Simulation summary

1. tetragonal CaAgF4 (space group I4/mcm, tetragonal): r²SCAN shifted to the HSE06 gap lowest photon energy with direct absorption coefficient α_dir ≥ 1 μm⁻¹ 3.22 eV, calculated absorption edge offset above Eg 0.02 eV, lowest photon energy with direct absorption coefficient α_dir ≥ 10 μm⁻¹ 3.22 eV, direct-transition absorption coefficient α(589 nm) 0.00 per μm, photovoltaic efficiency limit of a 0.5 μm film from direct optical transitions 1.0 %
2. monoclinic RbCoMoCl6 (space group C2, monoclinic): r²SCAN+U+rVV10 shifted to the HSE06 gap lowest photon energy with direct absorption coefficient α_dir ≥ 1 μm⁻¹ 3.41 eV, calculated absorption edge offset above Eg 0.11 eV, lowest photon energy with direct absorption coefficient α_dir ≥ 10 μm⁻¹ 5.36 eV, direct-transition absorption coefficient α(589 nm) 0.00 per μm, photovoltaic efficiency limit of a 0.5 μm film from direct optical transitions 1.1 %
3. orthorhombic barium monoaluminate (space group P2_12_12_1, orthorhombic): r²SCAN shifted to the HSE06 gap lowest photon energy with direct absorption coefficient α_dir ≥ 1 μm⁻¹ 6.58 eV, calculated absorption edge offset above Eg 0.84 eV, lowest photon energy with direct absorption coefficient α_dir ≥ 10 μm⁻¹ 7.18 eV, direct-transition absorption coefficient α(589 nm) 0.00 per μm, photovoltaic efficiency limit of a 0.5 μm film from direct optical transitions 0.0 %
4. monoclinic Ca6AlCr3Si6O24 (space group C2/c, monoclinic): r²SCAN+U shifted to the HSE06 gap lowest photon energy with direct absorption coefficient α_dir ≥ 1 μm⁻¹ 5.45 eV, calculated absorption edge offset above Eg 0.11 eV, lowest photon energy with direct absorption coefficient α_dir ≥ 10 μm⁻¹ 6.52 eV, direct-transition absorption coefficient α(589 nm) 0.00 per μm, photovoltaic efficiency limit of a 0.5 μm film from direct optical transitions 0.0 %
5. monoclinic Er3Si3O10F (space group P2_1/c, monoclinic): r²SCAN shifted to the HSE06 gap (remark: 4f levels left out) lowest photon energy with direct absorption coefficient α_dir ≥ 1 μm⁻¹ 7.69 eV, calculated absorption edge offset above Eg 0.65 eV, lowest photon energy with direct absorption coefficient α_dir ≥ 10 μm⁻¹ 8.19 eV, direct-transition absorption coefficient α(589 nm) 0.00 per μm, photovoltaic efficiency limit of a 0.5 μm film from direct optical transitions 0.0 %
6. triclinic RbIn2PuBr6 (space group P1, triclinic): r²SCAN+rVV10 shifted to the HSE06 gap lowest photon energy with direct absorption coefficient α_dir ≥ 1 μm⁻¹ 3.38 eV, calculated absorption edge offset above Eg 0.53 eV, lowest photon energy with direct absorption coefficient α_dir ≥ 10 μm⁻¹ 5.18 eV, direct-transition absorption coefficient α(589 nm) 0.00 per μm, photovoltaic efficiency limit of a 0.5 μm film from direct optical transitions 2.1 %
7. Sr3Zr2O7 (space group I4/mmm): r²SCAN shifted to the HSE06 gap lowest photon energy with direct absorption coefficient α_dir ≥ 1 μm⁻¹ 5.60 eV, calculated absorption edge offset above Eg 0.85 eV, lowest photon energy with direct absorption coefficient α_dir ≥ 10 μm⁻¹ 5.91 eV, direct-transition absorption coefficient α(589 nm) 0.00 per μm, photovoltaic efficiency limit of a 0.5 μm film from direct optical transitions 0.0 %
8. orthorhombic ordered Mg0.5Zn0.5Te (space group Pna2_1, orthorhombic): r²SCAN+rVV10 shifted to the HSE06 gap lowest photon energy with direct absorption coefficient α_dir ≥ 1 μm⁻¹ 2.90 eV, calculated absorption edge offset above Eg 0.06 eV, lowest photon energy with direct absorption coefficient α_dir ≥ 10 μm⁻¹ 3.73 eV, direct-transition absorption coefficient α(589 nm) 0.00 per μm, photovoltaic efficiency limit of a 0.5 μm film from direct optical transitions 5.7 %
9. triclinic KMn(SeO4)2 (space group P-1, triclinic): r²SCAN shifted to the HSE06 gap lowest photon energy with direct absorption coefficient α_dir ≥ 1 μm⁻¹ 3.16 eV, calculated absorption edge offset above Eg 0.02 eV, lowest photon energy with direct absorption coefficient α_dir ≥ 10 μm⁻¹ 3.19 eV, direct-transition absorption coefficient α(589 nm) 0.00 per μm, photovoltaic efficiency limit of a 0.5 μm film from direct optical transitions 2.1 %
10. tetragonal Hf2TiO6 (space group P4_2/mnm, tetragonal): r²SCAN shifted to the HSE06 gap lowest photon energy with direct absorption coefficient α_dir ≥ 1 μm⁻¹ 4.73 eV, calculated absorption edge offset above Eg 0.42 eV, lowest photon energy with direct absorption coefficient α_dir ≥ 10 μm⁻¹ 4.90 eV, direct-transition absorption coefficient α(589 nm) 0.00 per μm, photovoltaic efficiency limit of a 0.5 μm film from direct optical transitions 0.0 %
11. monoclinic NaCeP4O12 (space group P2_1/c, monoclinic): r²SCAN+U shifted to the HSE06 gap lowest photon energy with direct absorption coefficient α_dir ≥ 1 μm⁻¹ 6.85 eV, calculated absorption edge offset above Eg 2.05 eV, lowest photon energy with direct absorption coefficient α_dir ≥ 10 μm⁻¹ 10.02 eV, direct-transition absorption coefficient α(589 nm) 0.00 per μm, photovoltaic efficiency limit of a 0.5 μm film from direct optical transitions 0.0 %
12. orthorhombic InPS4 (space group C222_1, orthorhombic): r²SCAN+rVV10 shifted to the HSE06 gap lowest photon energy with direct absorption coefficient α_dir ≥ 1 μm⁻¹ 3.14 eV, calculated absorption edge offset above Eg 0.15 eV, lowest photon energy with direct absorption coefficient α_dir ≥ 10 μm⁻¹ 3.53 eV, direct-transition absorption coefficient α(589 nm) 0.00 per μm, photovoltaic efficiency limit of a 0.5 μm film from direct optical transitions 3.3 %
13. triclinic C6H3N2SBr (space group P-1, triclinic): r²SCAN+rVV10 shifted to the HSE06 gap lowest photon energy with direct absorption coefficient α_dir ≥ 1 μm⁻¹ 3.35 eV, calculated absorption edge offset above Eg 0.11 eV, lowest photon energy with direct absorption coefficient α_dir ≥ 10 μm⁻¹ 3.41 eV, direct-transition absorption coefficient α(589 nm) 0.00 per μm, photovoltaic efficiency limit of a 0.5 μm film from direct optical transitions 2.0 %
14. monoclinic K3TlSc2O6 (space group C2/m, monoclinic): r²SCAN shifted to the HSE06 gap lowest photon energy with direct absorption coefficient α_dir ≥ 1 μm⁻¹ 3.95 eV, calculated absorption edge offset above Eg 0.23 eV, lowest photon energy with direct absorption coefficient α_dir ≥ 10 μm⁻¹ 4.23 eV, direct-transition absorption coefficient α(589 nm) 0.00 per μm, photovoltaic efficiency limit of a 0.5 μm film from direct optical transitions 0.1 %
15. poitevinite (CuSO4·H2O): r²SCAN shifted to the HSE06 gap lowest photon energy with direct absorption coefficient α_dir ≥ 1 μm⁻¹ 4.23 eV, calculated absorption edge offset above Eg 0.03 eV, lowest photon energy with direct absorption coefficient α_dir ≥ 10 μm⁻¹ 4.55 eV, direct-transition absorption coefficient α(589 nm) 0.00 per μm, photovoltaic efficiency limit of a 0.5 μm film from direct optical transitions 0.0 %
16. monoclinic Pb2CdSnCl8 (space group P2/m, monoclinic): r²SCAN shifted to the HSE06 gap with spin–orbit coupling lowest photon energy with direct absorption coefficient α_dir ≥ 1 μm⁻¹ 3.41 eV, calculated absorption edge offset above Eg 0.27 eV, lowest photon energy with direct absorption coefficient α_dir ≥ 10 μm⁻¹ 3.63 eV, direct-transition absorption coefficient α(589 nm) 0.00 per μm, photovoltaic efficiency limit of a 0.5 μm film from direct optical transitions 1.5 %
17. rhombohedral MnCr2TiO6 (space group R3, rhombohedral): r²SCAN+U shifted to the HSE06 gap lowest photon energy with direct absorption coefficient α_dir ≥ 1 μm⁻¹ 3.31 eV, calculated absorption edge offset above Eg 0.20 eV, lowest photon energy with direct absorption coefficient α_dir ≥ 10 μm⁻¹ 3.41 eV, direct-transition absorption coefficient α(589 nm) 0.00 per μm, photovoltaic efficiency limit of a 0.5 μm film from direct optical transitions 2.1 %
18. trigonal Rb2Pb2Ti2O7 (space group P-3m1, trigonal): r²SCAN shifted to the HSE06 gap lowest photon energy with direct absorption coefficient α_dir ≥ 1 μm⁻¹ 4.58 eV, calculated absorption edge offset above Eg 0.35 eV, lowest photon energy with direct absorption coefficient α_dir ≥ 10 μm⁻¹ 4.69 eV, direct-transition absorption coefficient α(589 nm) 0.00 per μm, photovoltaic efficiency limit of a 0.5 μm film from direct optical transitions 0.0 %
19. monoclinic KAgMnBr4 (space group P2_1/m, monoclinic): r²SCAN+U+rVV10 shifted to the HSE06 gap lowest photon energy with direct absorption coefficient α_dir ≥ 1 μm⁻¹ 4.22 eV, calculated absorption edge offset above Eg 0.34 eV, lowest photon energy with direct absorption coefficient α_dir ≥ 10 μm⁻¹ 5.07 eV, direct-transition absorption coefficient α(589 nm) 0.00 per μm, photovoltaic efficiency limit of a 0.5 μm film from direct optical transitions 0.0 %
20. hexagonal barium chloroarsenate (space group P6_3/m, hexagonal): r²SCAN shifted to the HSE06 gap lowest photon energy with direct absorption coefficient α_dir ≥ 1 μm⁻¹ 6.51 eV, calculated absorption edge offset above Eg 0.36 eV, lowest photon energy with direct absorption coefficient α_dir ≥ 10 μm⁻¹ 7.16 eV, direct-transition absorption coefficient α(589 nm) 0.00 per μm, photovoltaic efficiency limit of a 0.5 μm film from direct optical transitions 0.0 %
21. triclinic SrV2(P2O7)2 (space group P-1, triclinic): r²SCAN+U shifted to the HSE06 gap lowest photon energy with direct absorption coefficient α_dir ≥ 1 μm⁻¹ 3.30 eV, calculated absorption edge offset above Eg 0.05 eV, lowest photon energy with direct absorption coefficient α_dir ≥ 10 μm⁻¹ 5.40 eV, direct-transition absorption coefficient α(589 nm) 0.00 per μm, photovoltaic efficiency limit of a 0.5 μm film from direct optical transitions 1.7 %
22. orthorhombic ordered Rb1.5Li0.5S (space group Ibam, orthorhombic): r²SCAN+rVV10 shifted to the HSE06 gap lowest photon energy with direct absorption coefficient α_dir ≥ 1 μm⁻¹ 3.15 eV, calculated absorption edge offset above Eg 0.15 eV, lowest photon energy with direct absorption coefficient α_dir ≥ 10 μm⁻¹ 3.94 eV, direct-transition absorption coefficient α(589 nm) 0.00 per μm, photovoltaic efficiency limit of a 0.5 μm film from direct optical transitions 3.0 %
23. rhombohedral K4PbF6 (space group R-3c, rhombohedral): r²SCAN shifted to the HSE06 gap with spin–orbit coupling lowest photon energy with direct absorption coefficient α_dir ≥ 1 μm⁻¹ 5.54 eV, calculated absorption edge offset above Eg 0.01 eV, lowest photon energy with direct absorption coefficient α_dir ≥ 10 μm⁻¹ 5.54 eV, direct-transition absorption coefficient α(589 nm) 0.00 per μm, photovoltaic efficiency limit of a 0.5 μm film from direct optical transitions 0.0 %
24. rhombohedral Na8CeSi6O18 (space group R-3m, rhombohedral): r²SCAN shifted to the HSE06 gap lowest photon energy with direct absorption coefficient α_dir ≥ 1 μm⁻¹ 4.10 eV, calculated absorption edge offset above Eg 0.16 eV, lowest photon energy with direct absorption coefficient α_dir ≥ 10 μm⁻¹ 4.68 eV, direct-transition absorption coefficient α(589 nm) 0.00 per μm, photovoltaic efficiency limit of a 0.5 μm film from direct optical transitions 0.0 %